Computed values

a symmetry test for piezoelectricity run on ZrO2 (zirconia) (No. 57) finished: unsigned longitudinal piezoelectric modulus d in the c direction = 0.0 pC/N, maximum thickness-extensional electromechanical coupling k_t² = 0.0 %, d33,max = 0.0 pC/N, highest longitudinal piezoelectric stress constant = 0.00 C m⁻², maximum e31,f = 0.00 C m⁻², highest longitudinal piezoelectric g constant = 0 mV m/N
r²SCAN, for one domain at 0 K run on huntite-type holmium aluminum borate finished: unsigned longitudinal piezoelectric modulus d in the c direction = 0.0 pC/N
r²SCAN+rVV10, for one domain at 0 K run on KNaNb2O6 (potassium sodium niobate) (No. 146) finished: unsigned longitudinal piezoelectric modulus d in the c direction = 12.8 pC/N
r²SCAN, for one domain at 0 K run on K3NbO4 (No. 31) finished: unsigned longitudinal piezoelectric modulus d in the c direction = 49.1 pC/N
r²SCAN, for one domain at 0 K run on Li2BaSnS4 (I-42m) finished: unsigned longitudinal piezoelectric modulus d in the c direction = 0.0 pC/N
r²SCAN, for one domain at 0 K run on Lu2(CN2)3 (lutetium carbodiimide) (No. 155) finished: unsigned longitudinal piezoelectric modulus d in the c direction = 0.0 pC/N
r²SCAN, for one domain at 0 K run on K2SnO3 (potassium stannate) (No. 36) finished: unsigned longitudinal piezoelectric modulus d in the c direction = 4.8 pC/N
PBEsol, for one domain at 0 K run on Rb2KTbF6 (R3) finished: unsigned longitudinal piezoelectric modulus d in the c direction = 50.6 pC/N
r²SCAN, for one domain at 0 K run on AgF3Pb (No. 161) finished: unsigned longitudinal piezoelectric modulus d in the c direction = 4.5 pC/N
r²SCAN, for one domain at 0 K run on Br3Cl3Li4Na2 (No. 156) finished: unsigned longitudinal piezoelectric modulus d in the c direction = 7.5 pC/N
r²SCAN+rVV10, for one domain at 0 K run on Ba4OCl6 (P63mc) finished: unsigned longitudinal piezoelectric modulus d in the c direction = 14.0 pC/N
r²SCAN+rVV10, for one domain at 0 K run on CsZn2Cl5 (P31m) finished: unsigned longitudinal piezoelectric modulus d in the c direction = 13.4 pC/N